According to RPA@r²SCAN, Ir2VNb in P4/mmm, No. 123 has a formation energy of -0.57 eV atom⁻¹.

According to r2SCAN meta-GGA, Sn3GeC2 in I-4m2, No. 119 has a near-Fermi-level density of states (DOS, window half-width ≈ 0.4 eV) of 0.090 states/eV per atom and a maximum zone-centre vibrational frequency of the computational cell of 554.6 cm⁻¹.

According to HSE06 hybrid DFT, Ta3Pd2 in I4/mmm (+2% biaxial strain in the (001) plane) has a volume per atom of 17.0 Å^3/atom.

At the OFR2 level, KGeO6I in P312, No. 149 ([1-100] axis strained uniaxially by +2.4%) shows a volume per atom of 14.8 Å^3/atom.

At the DFT (PBEsol) level, AlPSSe3 in P1, No. 1 shows an average electron effective mass of 0.58 m₀.

At the r2SCAN meta-GGA level, AlHf2 in P-62m, No. 189 shows a formation energy of -0.23 eV atom⁻¹.

According to HSE06 hybrid DFT, Sn2Ru in I4/mcm, No. 140 (+1.6% biaxial strain parallel to (100), zero out-of-plane strain) (remark: without LO-TO splitting) has a maximum zone-center phonon frequency (no LO-TO splitting) of 220 cm⁻¹.

According to r²SCAN+D3(BJ), Sr2H3Br in P-3m1, No. 164 has a hole conductivity effective mass (directional harmonic mean) of 0.351 m₀.

At the DFT (PBEsol) level, Pb4SSe2Te in R3m, No. 160 (P = 3 GPa) (remark: without LO-TO splitting) shows a maximum zone-center phonon frequency (no LO-TO splitting) of 209 cm⁻¹.

According to vdW-DF2, GaMg3C in Pm-3m, No. 221 has a volume per atom of 17.6 Å^3/atom.

At the DFT (PBEsol) level, HfCs2Cl4Br2 in I4/mmm, No. 139 (remark: doubtful) shows an average electron effective mass of 1.61 m₀.

According to r²SCAN+D3(BJ)-ATM, Mo2ZrO8 in Pmn2_1, No. 31 (biaxially strained by +1.6% in the (001) plane) has a mean electronic dielectric constant ε∞ of 3.406 and an orientationally averaged refractive index in the long-wavelength limit of 1.845.